orthorhombic TiNbMo₂ (0 1 0) (Imm2, No. 44), 6.7 Å film; PBEsol (remark: doubtful: it includes the strain energy of another functional's geometry); surface energy: 2.87 J/m2
tetragonal KLaTi₂O₆ (1 0 0) (I4̄2m, No. 121), 5.5 Å film; LDA; surface energy: 1.11 J/m2
monoclinic hafnium oxide (0 1 0) (P2₁/c, No. 14), 10.3 Å film; PET-MAD-S 1.6 (machine-learned potential); surface energy: 2.82 J/m2
wurtzite indium antimonide (101̄0), 15.9 Å film; PBEsol+D3 (remark: doubtful: it includes the strain energy of another functional's geometry); surface energy: 0.52 J/m2
tetragonal TiSnO₄ (1 0 0) (I4̄m2, No. 119), 7.8 Å film; PET-MAD-S 1.6 (machine-learned potential); surface energy: 0.85 J/m2
tetragonal Fe₅Co₄Ni (1 1 0) (P4/mmm, No. 123), 5.9 Å film; EAM (force field); surface energy: 1.72 J/m2
monoclinic zinc tungstate (0 0 1), 10.0 Å film; LDA (remark: doubtful: it includes the strain energy of another functional's geometry); surface energy: 1.16 J/m2
trigonal Ru₂Ni₂SiGe (112̄0) (P3m1, No. 156), 4.1 Å film; PET-OMat-S (machine-learned potential); surface energy: 1.60 J/m2
monoclinic AuAl (0 1 0) (P2₁/m, No. 11), 8.7 Å film; PBE; surface energy: 1.01 J/m2
cubic PdRu₃ (1 1 1) (Pm3̄m, No. 221), 17.5 Å film; PBEsol; surface energy: 2.40 J/m2
zinc-blende indium nitride (1 1 0), 8.9 Å film; PET-OMat-S (machine-learned potential); surface energy: 1.31 J/m2
monoclinic AgCu₂Al₃ (1 1 0) (P2/m, No. 10), 9.5 Å film; LDA (remark: doubtful: it includes the strain energy of another functional's geometry); surface energy: 0.86 J/m2